First-principles data

formula  functional  remark  work of separation [J/m²]
Fm-3m Ni(100) on Pm-3m SrTiO3(100)  r2SCAN+rVV10  this method failed a lab check: work of separation  2.23
BeSiN2(010) [Pna21] covered by TiAl(101) [P4/mmm]  r2SCAN+rVV10  this method failed a lab check: work of separation  2.38